DFT results

amorphous oxide with a metal composition of In:Ga:Zn = 1:3:2, O atom (bonded to 1 In and 2 Ga; 2.83 Å from the defect) at interstitial H (charge -1; as H on metal; nearest metals Ga at 1.6 Å, Zn at 1.8 Å, Ga at 3.1 Å, In at 3.2 Å and Ga at 3.3 Å) by DFT (r2SCAN) (remark: such values missed their lab check; a learned potential made the glass; usually not the lowest form at this charge) → ¹⁷O quadrupole coupling C_Q (eQV_zz/h) 5.12 MHz, quadrupole asymmetry parameter η 0.14
a-In-Ga-O (cation ratio In:Ga = 2:1), O atom (bonded to 3 In; to 4 In without the defect; 2.52 Å from the defect) at interstitial H (charge -1; as H on metal; nearest metals In at 1.8 Å, In at 1.9 Å, In at 2.9 Å, In at 3.0 Å and Ga at 3.7 Å) by LAK on r²SCAN geometries (remark: such values missed their lab check; a learned potential made the glass; usually not the lowest form at this charge) → ¹⁷O quadrupole coupling C_Q (eQV_zz/h) 2.77 MHz
amorphous oxide with a metal composition of In:Ga:Zn = 3:1:1, O atom (bonded to 2 In and 2 Zn at 1.94 to 2.29 Å), sample 6, generated by quenching, no defect introduced by r²SCAN with semicore states (remark: such values missed their lab check; a learned potential made the glass) → ¹⁷O quadrupole coupling C_Q (eQV_zz/h) -1.71 MHz
InGaZnO$_4$ in the amorphous state, O atom (neighbours In at 2.11 Å (which has 6 O), In at 2.11 Å (5 O), In at 2.15 Å (6 O); 2.52 Å from the defect) at an O vacancy holding one H (charge -1; as H on metal; the missing O was bonded to 2 In and 2 Zn; nearest metals Zn at 1.8 Å, Zn at 2.0 Å, In at 2.1 Å, In at 2.6 Å and Zn at 3.8 Å) by LAK on r²SCAN geometries (remark: such values missed their lab check; a learned potential made the glass; it may ionize in a larger cell; metals trap two of the electrons, and in HSE06 such forms are almost never as stable as charge +1) → ¹⁷O quadrupole coupling C_Q (eQV_zz/h) 5.05 MHz, quadrupole asymmetry parameter η 0.14
a-In-Ga-O (cation ratio In:Ga = 1:5), O atom (bonded to 3 Ga at 1.83 to 2.12 Å), sample 3, generated by quenching, no defect introduced by r²SCAN with semicore states (remark: such values missed their lab check; a learned potential made the glass) → ¹⁷O quadrupole coupling C_Q (eQV_zz/h) 4.71 MHz
amorphous oxide with a metal composition of In:Ga:Zn = 2:3:1, O atom (bonded to 2 Ga and 1 Zn; 2.88 Å from the defect) at an O vacancy holding two H (charge 0; as two H on metals; the missing O was bonded to 1 In and 2 Ga; nearest metals In at 1.9 Å, Ga at 2.0 Å, Ga at 2.5 Å, Ga at 3.2 Å and Ga at 3.6 Å) by HSE06 on r²SCAN geometries (remark: such values missed their lab check; a learned potential made the glass; includes a lasting rearrangement of the glass) → ¹⁷O quadrupole coupling C_Q (eQV_zz/h) 5.41 MHz
a-Ga-Zn-O (cation ratio Ga:Zn = 5:1), O atom (bonded to 3 Ga; 3.44 Å from the defect) at interstitial H (charge -1; as a hydroxyl; nearest metals Zn at 2.5 Å, Ga at 2.5 Å, Ga at 2.6 Å, Ga at 2.6 Å and Ga at 2.8 Å) by LAK on r²SCAN geometries (remark: such values missed their lab check; a learned potential made the glass; metals trap two of the electrons) → ¹⁷O quadrupole coupling C_Q (eQV_zz/h) 4.12 MHz
amorphous oxide with a metal composition of In:Ga:Zn = 10:1:1, O atom (bonded to 3 In; 2.74 Å from the defect) at an O vacancy holding one H (charge -1; as H on metal; the missing O was bonded to 4 In; nearest metals In at 2.0 Å, In at 2.0 Å, In at 2.5 Å, In at 2.5 Å and Zn at 3.4 Å) by LAK on r²SCAN geometries (remark: such values missed their lab check; a learned potential made the glass; it may ionize in a larger cell; metals trap two of the electrons, and in HSE06 such forms are almost never as stable as charge +1) → ¹⁷O quadrupole coupling C_Q (eQV_zz/h) 4.66 MHz
a-In-Zn-O (cation ratio In:Zn = 1:5), O atom (bonded to 4 Zn at 1.97 to 2.05 Å), sample 5, generated by quenching, no defect introduced by r²SCAN with semicore states (remark: such values missed their lab check; a learned potential made the glass) → ¹⁷O quadrupole coupling C_Q (eQV_zz/h) 4.34 MHz
amorphous oxide with a metal composition of In:Ga:Zn = 5:1:6, O atom (bonded to 3 In and 1 Zn at 1.90 to 2.40 Å), sample 7, generated by quenching, no defect introduced by r²SCAN with semicore states (remark: such values missed their lab check; a learned potential made the glass) → ¹⁷O quadrupole coupling C_Q (eQV_zz/h) 3.04 MHz
a-Ga-Zn-O (cation ratio Ga:Zn = 2:1), O atom (bonded to 1 Ga and 3 Zn; 3.09 Å from the defect) at interstitial H (charge +1; as a hydroxyl; nearest metals Ga at 2.3 Å, Ga at 2.4 Å, Ga at 2.6 Å, Ga at 3.3 Å and Ga at 3.3 Å) by HSE06 on r²SCAN geometries (remark: such values missed their lab check; a learned potential made the glass) → ¹⁷O quadrupole coupling C_Q (eQV_zz/h) -3.78 MHz
a-In-Ga-O (cation ratio In:Ga = 1:2), O atom (bonded to 1 In and 2 Ga; 3.85 Å from the defect) at an O vacancy (charge +2; the missing O was bonded to 1 In and 2 Ga; nearest metals Ga at 2.1 Å, Ga at 2.2 Å, In at 2.9 Å, In at 3.3 Å and Ga at 3.4 Å) by HSE06 on r²SCAN geometries (remark: such values missed their lab check; a learned potential made the glass) → ¹⁷O quadrupole coupling C_Q (eQV_zz/h) 5.83 MHz
amorphous oxide with a metal composition of In:Ga:Zn = 5:1:3, O atom (bonded to 1 In, 1 Ga and 1 Zn; 3.58 Å from the defect) at an O vacancy (charge +2; the missing O was bonded to 2 In and 2 Zn; nearest metals Zn at 2.4 Å, In at 2.6 Å, Zn at 2.6 Å, In at 2.7 Å and In at 3.3 Å) by HSE06 on r²SCAN geometries (remark: such values missed their lab check; a learned potential made the glass; includes a lasting rearrangement of the glass) → ¹⁷O quadrupole coupling C_Q (eQV_zz/h) 4.34 MHz
amorphous oxide with a metal composition of In:Ga:Zn = 2:1:1, O atom (bonded to 3 In and 1 Ga; 2.41 Å from the defect) at an O vacancy holding one H (charge -1; as H on metal; the missing O was bonded to 1 In, 1 Ga and 1 Zn; nearest metals Ga at 1.5 Å, In at 1.9 Å, Zn at 2.4 Å, Ga at 3.4 Å and Ga at 3.6 Å) by HSE06 on r²SCAN geometries (remark: such values missed their lab check; a learned potential made the glass; it may ionize in a larger cell; metals trap two of the electrons, and in HSE06 such forms are almost never as stable as charge +1) → ¹⁷O quadrupole coupling C_Q (eQV_zz/h) 1.96 MHz
amorphous Ga-Zn oxide (Ga:Zn = 1:1), O atom (of a hydroxyl; neighbours Ga at 1.86 Å (which has 5 O), Zn at 1.94 Å (4 O); H at 0.983 Å; 0.98 Å from the defect) at interstitial H (charge -1; as a hydroxyl; nearest metals Zn at 2.4 Å, Ga at 2.5 Å, Ga at 2.6 Å, Zn at 2.7 Å and Ga at 3.0 Å) by HSE06 on r²SCAN geometries (remark: such values missed their lab check; a learned potential made the glass; metals trap two of the electrons; includes a lasting rearrangement of the glass; the sign means little, as η is near 1) → ¹⁷O quadrupole coupling C_Q (eQV_zz/h) 5.98 MHz, quadrupole asymmetry parameter η 0.85
a-In-Zn-O (cation ratio In:Zn = 1:2), O atom (bonded to 2 In and 2 Zn at 1.92 to 2.24 Å), sample 4, generated by quenching, no defect introduced by r²SCAN with semicore states (remark: such values missed their lab check; a learned potential made the glass) → ¹⁷O quadrupole coupling C_Q (eQV_zz/h) -1.96 MHz
amorphous In-Zn oxide (In:Zn = 1:3), O atom (of a hydroxyl; neighbours Zn at 2.02 Å (which has 4 O), Zn at 2.06 Å (4 O), In at 2.20 Å (5 O); H at 0.990 Å; 0.99 Å from the defect) at interstitial H (charge +1; as a hydroxyl; nearest metals Zn at 2.4 Å, Zn at 2.4 Å, Zn at 2.6 Å, Zn at 2.6 Å and In at 2.6 Å) by LAK on r²SCAN geometries (remark: such values missed their lab check; a learned potential made the glass) → ¹⁷O quadrupole coupling C_Q (eQV_zz/h) -5.19 MHz, quadrupole asymmetry parameter η 0.71
amorphous oxide with a metal composition of In:Ga:Zn = 4:1:1, O atom (neighbours In at 2.10 Å (which has 5 O), In at 2.15 Å (5 O), In at 2.18 Å (4 O); 2.34 Å from the defect) at an O vacancy with one H 3.6 Å away (charge -1; as H on metal; the missing O was bonded to 2 In, 1 Ga and 1 Zn; the metals nearest to the vacant site are Zn at 1.8 Å, In at 1.8 Å, Zn at 2.5 Å, In at 2.7 Å and In at 3.5 Å) by DFT (r2SCAN) (remark: such values missed their lab check; a learned potential made the glass; it may ionize in a larger cell; metals trap two of the electrons, and in HSE06 such forms are almost never as stable as charge +1) → ¹⁷O quadrupole coupling C_Q (eQV_zz/h) 5.78 MHz, quadrupole asymmetry parameter η 0.18
amorphous In-Ga-Zn oxide (In:Ga:Zn = 1:1:4), O atom (bonded to 2 In and 2 Zn; 2.79 Å from the defect) at an O vacancy with one H 3.6 Å away (charge -1; as H on metal; the missing O was bonded to 2 In and 2 Zn; the metals nearest to the vacant site are In at 1.8 Å, In at 2.1 Å, Zn at 2.3 Å, Zn at 2.4 Å and In at 3.5 Å) by DFT (r2SCAN) (remark: such values missed their lab check; a learned potential made the glass; it may ionize in a larger cell; metals trap two of the electrons, and in HSE06 such forms are almost never as stable as charge +1; the sign means little, as η is near 1) → ¹⁷O quadrupole coupling C_Q (eQV_zz/h) 3.53 MHz, quadrupole asymmetry parameter η 0.95
Ga$_2$O$_3$ in the amorphous state, O atom (bonded to 3 Ga; 2.56 Å from the defect) (the lower in coupling of 2 such) at an O vacancy holding one H (charge +1; as H on metal; the missing O was bonded to 3 Ga; nearest metals Ga at 1.7 Å, Ga at 2.1 Å, Ga at 2.3 Å, Ga at 3.3 Å and Ga at 3.3 Å) by HSE06 on r²SCAN geometries (remark: such values missed their lab check; a learned potential made the glass) → ¹⁷O quadrupole coupling C_Q (eQV_zz/h) 5.43 MHz
amorphous oxide with a metal composition of In:Ga:Zn = 1:3:6, O atom (bonded to 2 Ga and 1 Zn; 1.76 Å from the defect) at interstitial H (charge -1; as a hydroxyl; nearest metals Zn at 2.4 Å, Ga at 2.4 Å, Zn at 2.5 Å, Zn at 2.6 Å and Ga at 2.6 Å) by LAK on r²SCAN geometries (remark: such values missed their lab check; a learned potential made the glass; metals trap two of the electrons, and in HSE06 such forms are almost never as stable as charge +1; includes a lasting rearrangement of the glass) → ¹⁷O quadrupole coupling C_Q (eQV_zz/h) 4.66 MHz
amorphous In2O3, O atom (bonded to 3 In; 3.37 Å from the defect) at interstitial H (charge -1; as a hydroxyl; nearest metals In at 2.6 Å, In at 2.7 Å, In at 2.7 Å, In at 2.7 Å and In at 2.9 Å) by LAK on r²SCAN geometries (remark: such values missed their lab check; a learned potential made the glass; it may ionize in a larger cell; metals trap two of the electrons, and in HSE06 such forms are almost never as stable as charge +1) → ¹⁷O quadrupole coupling C_Q (eQV_zz/h) 5.03 MHz
amorphous oxide with a metal composition of In:Ga:Zn = 1:4:1, O atom (bonded to 2 In and 1 Ga; 3.76 Å from the defect) at interstitial H (charge -1; as H on metal; nearest metals In at 1.8 Å, In at 3.0 Å, Ga at 3.1 Å, Ga at 3.2 Å and Ga at 3.2 Å) by HSE06 on r²SCAN geometries (remark: such values missed their lab check; a learned potential made the glass; usually not the lowest form at this charge; includes a lasting rearrangement of the glass) → ¹⁷O quadrupole coupling C_Q (eQV_zz/h) 4.65 MHz
a-In-Zn-O (cation ratio In:Zn = 1:1), O atom (bonded to 3 In and 1 Zn at 1.90 to 2.28 Å), sample 5, generated by quenching, no defect introduced by LAK on r²SCAN geometries (remark: such values missed their lab check; a learned potential made the glass) → ¹⁷O quadrupole coupling C_Q (eQV_zz/h) -2.08 MHz